DFT results

| Compound | Case | Functional | Ru 4d share of the extra electron's orbital in the rearranged anion [%] | C 2p share of the extra electron's orbital in the rearranged anion [%] | C 2s share of the extra electron's orbital in the rearranged anion [%] | O 2p share of the extra electron's orbital in the rearranged anion [%] | Share of the extra electron's orbital in the rearranged anion that lies outside the free atoms' occupied shells [%] | Root-mean-square radius of the extra electron's orbital in the rearranged anion [Å] |
|---|---|---|---|---|---|---|---|---|
| gaseous Ru(chd)(CO)3 | name: tricarbonyl(1,3-cyclohexadiene)ruthenium | ωB97M-V//ωB97X-D3(BJ) | 39 | 28 | 13 | 9 | 8 | 2.0 |